First-principles data

compound	space group	case	functional	result
monoclinic BaAg2TiF8	P2/m	-0.75% biaxial strain in the (100) plane	r2SCAN	frequency of the lowest Γ-point optical mode (negative values denote imaginary frequencies) 42.59 cm^-1; average electronic part of the relative permittivity 2.776; n∞ (orientational average) 1.666
orthorhombic HfNbSi	Ima2	-	PBEsol	frequency of the lowest Γ-point optical mode (negative values denote imaginary frequencies) 121.4 cm^-1
cubic BiYF6	Fm-3m	-	PBEsol	frequency of the lowest Γ-point optical mode (negative values denote imaginary frequencies) 23.21 cm^-1; average electronic part of the relative permittivity 2.254; n∞ (orientational average) 1.501; refractive index difference ne − no 0.000
tetragonal NaLiCuPS4	I-4	-0.8% biaxial strain in the (001) plane	r2SCAN	frequency of the lowest Γ-point optical mode (negative values denote imaginary frequencies) 72.70 cm^-1; average electronic part of the relative permittivity 5.051; n∞ (orientational average) 2.247; refractive index difference ne − no 0.029
Ag4CdN2	R-3m	-	PET-OMAD-S (machine-learned potential)	frequency of the lowest Γ-point optical mode (negative values denote imaginary frequencies) -130.3 cm^-1
orthorhombic NiCuAl	Cmcm	-	PBEsol	frequency of the lowest Γ-point optical mode (negative values denote imaginary frequencies) 92.53 cm^-1
B4 magnesium selenide	-	-3% biaxial strain in the (10-10) plane	BLYP	frequency of the lowest Γ-point optical mode (negative values denote imaginary frequencies) 57.08 cm^-1
Cu2In4SbPS4	C222	-	PET-OMat-S (machine-learned potential)	frequency of the lowest Γ-point optical mode (negative values denote imaginary frequencies) 41.02 cm^-1